First-principles data

When the reaction N2H4* → 2 NH2* on Rh(111) precovered with 1.9 (EtCp) per nm² (1.57 nm² cell) is calculated with RPBE//rev-vdW-DF2 (remark: not checked against measurements), the reaction energy relative to isolated adsorbed species, without coadsorbate interactions is -0.67 eV.